{"compound": "α-cristobalite SiO2(101) with 2.4 OSiMe3 and 2.4 OH per nm²", "system": "Cl atom (bonded to Sn; Cl-Sn 2.34 Å) of intact adsorbed SnCl4, coverage 0.61 per nm²", "method": "r²SCAN ΔSCF on r²SCAN+rVV10 geometries", "remark": "not checked against measurements; one of several forms of this termination", "core-level Cl 2p3/2 binding-energy shift (relative to Cl bonded to Sn in gaseous SnCl4) [eV]": -2.22, "initial-state part of the Cl 2p3/2 shift (relative to Cl bonded to Sn in gaseous SnCl4) [eV]": -1.39, "final-state (screening) part of the Cl 2p3/2 shift (relative to Cl bonded to Sn in gaseous SnCl4) [eV]": -0.83}
{"compound": "clean (001) face of TiSi2 in the C54 structure", "system": "Cl atom (bonded to Ti of the surface; one of 3 alike) of reacted PCl3 (split into P (on Si and Ti) and 3 × Cl (on Ti)), surface coverage 0.64 nm⁻²", "method": "PBEsol ΔSCF on r²SCAN+rVV10 geometries", "remark": "not checked against measurements; the thin slab distorts; the surface is metastable, as it has a lower form; other products may be lower", "core-level Cl 2p3/2 binding-energy shift (relative to Cl bonded to P in gaseous PCl3, after adding the adsorbate-free surface's work function) [eV]": -4.60}